DFT-HSE06 predicts that P on Si's site near the interface of SiO2 on Si0.75Ge0.25(001) strained to Si (d = 1.1 Å from interface 1 into a-SiO2, local coordination 4 × O) (remark: one site in one model; this method missed its lab check) has an isotropic Ge-73 hyperfine coupling of the atom with the most spin (charge state 0) of -88.8 MHz.
DFT-HSE06 gives a Ge DB backed by three O atoms near the Ge(110)/GeO2 interface (z = 2.0 Å into amorphous GeO2, with z = 0 at interface 2) (remark: one site in one model; this method missed its lab check) an isotropic Ge-73 hyperfine coupling of the atom with the most spin (charge state 0) of -604.7 MHz.